{"formula": "clean Ru(0001) compared with amorphous HfO2 with an OH density of 6.7 nm⁻²", "case": "initial uptake of tetrakis(dimethylamido)hafnium after the inhibitor trimethoxy(propyl)silane (100 Pa; a layer with a one-molecule gap in each cell wherever it stays), precursor at 10 Pa", "xc": "transition-state theory on r2SCAN+rVV10 (no better than guessing on published processes)", "remark": "this method missed its lab check on sticking probabilities; first steps on ideal surfaces, not a film's selectivity; one patch of a glass that a learned potential made; the limits are for a further step that takes 1 s or no time; this approach missed its lab check on selectivity; uptake on Ru(0001) may be too high", "lower limit of log10 of the uptake rate on Ru(0001) over that on HfO2 (150 °C)": 4.1, "upper limit of log10 of the uptake rate on Ru(0001) over that on HfO2 (150 °C)": 11.6}